NpK3Rb2S6 in C2/m by r²SCAN+rVV10 → calculated energy gap 0.54 eV
Cu2YGe in Cmcm by r2SCAN meta-GGA → absorption cross section per particle volume (C_abs/V) for a small sphere immersed in water, 400 to 700 nm 14 μm²/μm³, absorption cross section per particle volume (C_abs/V) for a small sphere immersed in water, 700 to 1350 nm 6.9 μm²/μm³
MnBaKBr5 in C2/c by r²SCAN+U+rVV10 → local magnetic moment on Mn 4.43 μB
Cu2CoLa3 in Pnma by r2SCAN meta-GGA → total magnetic moment per atom 0.00 Bohr magnetons per atom
ThCdRb2Se4 in P2/m by r²SCAN+rVV10 → Cd–Se nearest-neighbor distance 2.87 Å, Th–Se nearest-neighbor distance 2.92 Å, Rb–Se nearest-neighbor distance 3.36 Å
UCr2Na2Se6 in C2/m by r2SCAN meta-GGA → convex hull distance ΔE_hull 8 meV/atom, cohesion energy 3.93 eV/atom, theoretical density 5.37 g/cc, spin-orbit-corrected formation energy per atom -1.227 eV/atom
Au3Pt3Te8 in R-3m by r²SCAN+rVV10 → optical dielectric constant (real part, 633 nm) 1.3, optical dielectric constant (imaginary part, 633 nm) 15
C10H18N2NiO8 in P21/c by r²SCAN+rVV10 → effective DOS Nv (T = 300 K) 9.4e+19 per cm³, spacing between the uppermost valence band and the next one of like spin 0.06 eV, energy offset to the valence-band maximum of the other spin channel 0.32 eV
SrGaIrO5 in C2/c by r2SCAN meta-GGA → electron effective mass along the c axis 2.9 m0, conduction-band effective mass along the bc-plane normal 6.7 m0, electron effective mass along b 9.2 m0
AuV3N in Pm-3m by r2SCAN meta-GGA → V–N nearest-neighbor distance 2.00 Å, V–Au nearest-neighbor distance 2.82 Å
Ag8BiSe6 in R-3 by r2SCAN meta-GGA → reflectivity (450 nm) 42 %, reflectivity (550 nm) 39 %, reflectivity (633 nm) 38 %, reflectivity (650 nm) 37 %
MoCa6O8 in I4/mmm by r²SCAN+U → second-order elastic constant C11 219 GPa, second-order elastic constant C12 64.0 GPa, second-order elastic constant C13 57.4 GPa, second-order elastic constant C33 205 GPa, second-order elastic constant C44 64.3 GPa, second-order elastic constant C66 79.3 GPa